## reaction Mo((CH3)3CN)2Cl2* + Si* → Mo((CH3)3CN)2Cl* + SiCl* on Mo(110)
r2SCAN+rVV10//rev-vdW-DF2 results
remark: this method puts whole depositions too far uphill
ΔrE for separately adsorbed species: 0.72 eV